| Compound | Space group | Case | Theory | Result |
|---|---|---|---|---|
| Nb6CN2 | - | (10-10) film, about 9 Å thick (on the ordered crystal's own axes), with Ti for the outermost Nb | LDA | density of states within about 0.2 eV of the Fermi level 0.527 states/eV per atom |
| In2S4Sc | #12 | - | r2SCAN+D3(BJ) | lattice constant a 6.702 Å; lattice constant b 3.876 Å; lattice constant c 13.15 Å; density 3.980 g/cm³; mean distance to the nearest neighbour 2.509 Å; mean distance from S to its 3 nearest neighbours 2.540 Å |
| HHgOF | Pmn21 | - | r²SCAN | shear modulus (Hill average) 11.34 GPa; Young's modulus (Hill average) 32.50 GPa; Poisson's ratio (Hill average) 0.433; longitudinal speed of sound in a polycrystal 3.492 km/s; transverse speed of sound in a polycrystal 1.202 km/s; elastic Debye temperature 175.3 K |
| Lu5Rh3 | P63/mcm | neutral Lu vacancy (3-fold site), 32-atom cell, Rh-rich | PBEsol | formation energy 1.61 eV |